DFT results

intermetallic AgAu₄Zn (C2/m)
functional: r2SCAN
mean Bader basin volume (Ag): 15.3 Å³
mean Bader basin volume (Au): 18.6 Å³
mean Bader basin volume (Zn): 11.9 Å³

Al₂Cu₂Pt₂TiSc (P4̄m2)
functional: r2SCAN
mean Bader basin volume (Sc): 9.9 Å³
mean Bader basin volume (Ti): 9.3 Å³
mean Bader basin volume (Pt): 26.8 Å³
mean Bader basin volume (Cu): 15.1 Å³
mean Bader basin volume (Al): 7.9 Å³

intermetallic Ti₂NbPt₃ (Imma)
functional: r2SCAN
mean Bader basin volume (Ti): 9.8 Å³
mean Bader basin volume (Nb): 13.5 Å³
mean Bader basin volume (Pt): 20.2 Å³

AgLa₃GeSe₇ (P6₃)
functional: r2SCAN+rVV10
mean Bader basin volume (Ag): 19.5 Å³
mean Bader basin volume (La): 21.7 Å³
mean Bader basin volume (Ge): 14.5 Å³
mean Bader basin volume (Se): 30.3 Å³

ZnC (zinc carbide) (P3̄m1)
functional: r2SCAN+rVV10
mean Bader basin volume (Zn): 16.4 Å³
mean Bader basin volume (C): 9.0 Å³

LaMg2Pd4Zn (R-3m)
functional: r2SCAN
mean Bader basin volume (La): 23.2 Å³
mean Bader basin volume (Mg): 6.0 Å³
mean Bader basin volume (Pd): 24.8 Å³
mean Bader basin volume (Zn): 12.4 Å³

intermetallic Sc₄PtIn₃ (P4/mmm)
functional: r2SCAN
mean Bader basin volume (Sc): 12.7 Å³
mean Bader basin volume (Pt): 26.9 Å³
mean Bader basin volume (In): 30.9 Å³

LaAu4Ge2 (Cmmm)
functional: r2SCAN
mean Bader basin volume (La): 22.0 Å³
mean Bader basin volume (Au): 21.1 Å³
mean Bader basin volume (Ge): 17.1 Å³

YbSiF₇ (P2₁)
functional: r2SCAN
mean Bader basin volume (Yb): 11.6 Å³
mean Bader basin volume (Si): 2.3 Å³
mean Bader basin volume (F): 13.2 Å³

RbInW2O8 (P-3m1)
functional: r2SCAN
mean Bader basin volume (Rb): 26.1 Å³
mean Bader basin volume (In): 11.3 Å³
mean Bader basin volume (W): 12.2 Å³
mean Bader basin volume (O): 19.1 Å³

intermetallic Y₂ScIn (P4/mmm)
functional: r2SCAN
mean Bader basin volume (Y): 21.9 Å³
mean Bader basin volume (Sc): 21.6 Å³
mean Bader basin volume (In): 43.1 Å³

intermetallic Co₂Rh₇ (P3̄1m)
functional: r2SCAN
mean Bader basin volume (Co): 10.4 Å³
mean Bader basin volume (Rh): 14.1 Å³

HfAgSi₂O₇ (C2)
functional: r2SCAN
mean Bader basin volume (Ag): 16.1 Å³
mean Bader basin volume (Hf): 10.0 Å³
mean Bader basin volume (Si): 2.8 Å³
mean Bader basin volume (O): 14.7 Å³

Ru₂B₃ (ruthenium boride) (P6₃/mmc)
functional: r2SCAN
mean Bader basin volume (Ru): 13.0 Å³
mean Bader basin volume (B): 6.9 Å³

Ba₂CmReO₆ (Fm3̄m)
functional: r2SCAN
mean Bader basin volume (Ba): 23.4 Å³
mean Bader basin volume (Cm): 16.1 Å³
mean Bader basin volume (Re): 10.1 Å³
mean Bader basin volume (O): 13.5 Å³

C₁₈H₁₇N₃O (P2₁/m)
functional: r2SCAN+rVV10
mean Bader basin volume (C): 9.8 Å³
mean Bader basin volume (H): 6.4 Å³
mean Bader basin volume (O): 20.6 Å³
mean Bader basin volume (N): 14.0 Å³